First-principles data

Formula & Space group & Case & Method & Remark & Formation energy [eV per atom] \\
\hline
H$_{4}$CoO$_{2}$BrCl & Cm, #8 & spin-polarized, FM & PBE & - & -0.8 \\
VNb2TaSe8 & Cmmm & - & PBEsol & doubtful: it includes the strain energy of another functional's geometry & -0.6 \\
Ga$_{5}$Sb$_{4}$As & R3m, #160 & - & SevenNet-l3i5 (machine-learned potential) & - & -0.2 \\
InSbSe$_{3}$ & C2/m, #12 & - & PBEsol+D3(BJ) & doubtful: it includes the strain energy of another functional's geometry & -0.4 \\
Cu$_{2}$BrI & R3m, #160 & - & PBEsol & - & -0.3 \\
Ga$_{2}$InAs$_{2}$Sb & P3m1, #156 & - & MACE-MPA-0 (machine-learned potential) & - & -0.2 \\
VTaHfC$_{2}$ & R3m, #160 & - & PBEsol & - & -0.6 \\
AlGaSc$_{4}$As$_{6}$ & P3m1, #156 & - & PBE & doubtful: it includes the strain energy of another functional's geometry & -0.7 \\
Cd3In2SiO8 & Cm & - & LDA & - & -1.7 \\
Sn$_{5}$OS$_{4}$ & I4/mmm, #139 & - & PBEsol & - & -0.5 \\
AgPtMo$_{2}$ & Pmm2, #25 & - & PET-OMat-S (machine-learned potential) & - & 0.1 \\
Mn2PAs & P-6m2 & - & r2SCAN & doubtful: it includes the strain energy of another functional's geometry & -0.4 \\
TiCaO$_{2}$S & P4/mmm, #123 & - & PBE & - & -2.5 \\
HgCd4S4Se & I-4m2 & - & PBE+D3+SOC & doubtful: it includes the strain energy of another functional's geometry & -0.6 \\
GeSi9C4 & Cm & - & r2SCAN & - & 0.2 \\
SbBAs2 & P3m1 & - & SCAN & doubtful: it includes the strain energy of another functional's geometry & 0.4 \\